First-principles data

PBEsol predicts that Co3RhSi8 [P422] has a formation energy per atom of -0.47 eV per atom.
MS-PBEl predicts that Mg3ZnAg2 [P4/mmm] has a formation energy per atom of -0.23 eV per atom.
r2SCAN+rVV10 gives BaAl2Te4 [P4/nbm] (remark: doubtful: it includes the strain energy of another functional's geometry) a formation energy per atom of -1.06 eV per atom.
WC predicts that TiAg2Au [I4/mmm] has a formation energy per atom of -0.08 eV per atom.
r2SCAN predicts that KAuI2 [P63/mmc] has a formation energy per atom of -0.94 eV per atom.
HSE06 gives Ti2NbAlC2 [P3m1] (remark: doubtful: it includes the strain energy of another functional's geometry) a formation energy per atom of -0.88 eV per atom.
In experiments on AgBiS2 (phase not stated), the formation enthalpy is -118.6 kJ/mol (298 K, EMF). PBEsol predicts that AgBiS2 [P-4m2] has a formation energy per atom of -0.13 eV per atom.
HSE06 predicts that WMn2Si [Fm-3m] (remark: doubtful: it includes the strain energy of another functional's geometry) has a formation energy per atom of 0.45 eV per atom.
SOGGA predicts that CsBi2F7 [Cmmm] has a formation energy per atom of -2.52 eV per atom.
MACE-MPA-0 (machine-learned potential) gives ZrCo5 [F-43m] a formation energy per atom of -0.12 eV per atom.
r2SCAN predicts that Ge7STe6 [R-3m] has a formation energy per atom of 0.00 eV per atom.
r2SCAN predicts that YZrSnC [P-6m2] has a formation energy per atom of -0.81 eV per atom.